Computed values

We ran GGA-PBEsol on CaPtIn$_{2}$ (No. 63) and found that its volume is 22.2 Å³ per atom.
We ran vdW-DF3-opt2 on Al$_{6}$P$_{2}$AsSb$_{3}$ (No. 156) ((11-20) biaxial strain, ε = -1.5%) and found that its volume is 24.8 Å³ per atom.
When LaZnGa (No. 129) is calculated with PET-OMAD-S (machine-learned potential), the volume is 22.0 Å³ per atom.
When Mo$_{3}$Cr (No. 223) is calculated with DFT-LDA, the volume is 14.2 Å³ per atom.